Simulation summary

compound & symmetry & case & method & result \\
\hline
NaZnSb & P4/nmm & -1.5% biaxial strain in the (001) plane & GGA-PBEsol & near-Fermi-level density of states (DOS, window half-width ≈ 0.2 eV) 0.101 states/eV per atom; strain energy per atom 2.762 meV per atom; mean in-plane normal stress in the tension-positive convention -1.203 GPa \\
Pt$_3$ZrO & Pm$\bar{3}$m & on the lattice of Ti3ZrO & r²SCAN & mean distance to the closest neighbouring atom 2.298 Å; mean bond length between the Pt site and its 2 nearest neighbours 2.122 Å \\